ScNi₂Zn₁₀ in P-1, neutral Zn vacancy (site 5 of 6), 26-atom supercell; HSE06; density of states within about 0.4 eV of the Fermi level 0.324 states/eV per atom
Cu₂GeTe₃ in Cm; TM; density of states within about 0.4 eV of the Fermi level 0.222 states/eV per atom